Simulation summary

| compound | symmetry | case | functional | remark | result |
|---|---|---|---|---|---|
| Pb2CdSnTe4 | P4/mmm | - | vdW-DF-cx | doubtful | density of states within about 0.4 eV of the Fermi energy 0.179 states/eV per atom |
| Ga6Te4SeS | Cm, monoclinic | 2D sheet, 1 monolayer | MACE-MPA-0+D3(BJ) (machine-learned potential) | - | cleavage energy 0.30 J/m² |
| Ti3CoPd2 | P4/mmm | - | GGA-PBEsol | - | cell length a 2.799 Å; c-axis lattice parameter 10.88 Å |
| In4AlP3Sb2 | I-4m2 | (100) surface, 4.3 Å film | r²SCAN+D3(BJ)-ATM | - | electron affinity (EA) 3.71 eV |